Calculated properties

According to DFT (PBEsol), Sc substituting for Mo in 2H-MoS2 (space group P63/mmc) (1 in 8) (remark: doubtful) has a total spin moment per cell of 0.234 μ_B and a highest spin moment of any atom of 0.052 μ_B.
According to r2SCAN meta-GGA, neutral V_Mg (site 2 of 2) in Mg4GeSiO8 (space group P3m1) (simulation box of 28 atoms) has a total spin moment per cell of 2 μ_B and a highest spin moment of any atom of 0.319 μ_B.
At the DFT (PBEsol) level, neutral H_i in Fe (space group Fm-3m) (simulation box of 27 atoms) (remark: doubtful) shows a total spin moment per cell of 0.195 μ_B and a highest spin moment of any atom of 0.120 μ_B.
At the DFT (PBE) level, a neutral Ti vacancy (site 1 of 2) in Ti3GeO8 (space group P2/m) (48-atom cell) (remark: doubtful: the moment doesn't fit the electron count, so bands are partly filled on this k-mesh) shows a total spin moment per cell of 2.452 μ_B and a highest spin moment of any atom of 0.501 μ_B.
According to DFT (PBE), neutral H_i in GaAl3N4 (space group Pmc2_1) (simulation box of 32 atoms) has a total spin moment per cell of 0.935 μ_B and a highest spin moment of any atom of 0.258 μ_B.
At the PBEsol+D3(BJ) level, Se_F (site 3 of 3) in Ba2HF3 (space group R3m) (1 in every 12 substituted) shows a total spin moment per cell of 1 μ_B and a highest spin moment of any atom of 0.191 μ_B.
According to PBE+D3(BJ), I_Se (next to 3 Sn) in ZrSn3Se8 (space group P-3m1) (with 6.25% iodine) (remark: doubtful) has a total spin moment per cell of 0.258 μ_B and a highest spin moment of any atom of 0.044 μ_B.
At the PBEsol+U level, Sb_Si (site 1 of 2) in MgZnSi2O6 (space group R3) (1 in every 8 substituted) shows a total spin moment per cell of 0.926 μ_B and a highest spin moment of any atom of 0.240 μ_B.
At the DFT (PBE) level, N_O in tetragonal ZrO2 (with 12.5% nitrogen) shows a total spin moment per cell of 1 μ_B and a highest spin moment of any atom of 0.513 μ_B.
At the RPBE level, Pb_Al in SrLaAlO4 (space group I4mm) (1 in every 5 substituted) shows a total spin moment per cell of 1 μ_B and a highest spin moment of any atom of 0.261 μ_B.
At the r2SCAN meta-GGA level, neutral V_Al (site 3 of 3) in Al2O3 (space group R-3) (simulation box of 40 atoms) shows a total spin moment per cell of 3 μ_B and a highest spin moment of any atom of 0.576 μ_B.
At the vdW-DF-cx level, neutral V_Te (site 1 of 4) in WMo3Te8 (space group P-6m2) (simulation box of 36 atoms) shows a total spin moment per cell of 2 μ_B and a highest spin moment of any atom of 0.597 μ_B.